DFT results

[r2SCAN on HSE06 geometries] zinc-blende InP (F-43m), Mg on In's site next to a vacancy of P, charge +1, spin 1/2, about C3v symmetry, nucleus: In with 3 P at 2.52 Å, with the most spin, mean of 3 alike (remark: this charge is never the stable one; the isotropic part lacks core polarization; in a test radical the isotropic part was over 25% off the all-electron value): isotropic hyperfine coupling constant a_iso for ¹¹⁵In = 193 MHz, anisotropic ¹¹⁵In hyperfine interaction constant b (A∥ = a + 2b) = 51.1 MHz